Calculated properties

According to r²SCAN, an O atom (bonded to 3 Ga; 3.56 Å from the defect) at interstitial H (charge +1; as a hydroxyl; nearest metals Ga at 2.3 Å, Zn at 2.3 Å, Ga at 2.4 Å, Ga at 2.5 Å and In at 2.8 Å) in a-In–Ga–Zn–O with cation ratio In:Ga:Zn = 1:4:1 (remark: not checked against measurements; a learned potential made the glass; without the cell's charged background, about 0.2 eV higher per unit of positive charge; with the core hole its sign may differ) has an initial-state O 1s binding-energy shift (relative to its element's mean in the defect-free film) of 0.77 eV and an initial-state O 1s binding-energy shift (relative to the same atom without the defect) of 0.23 eV.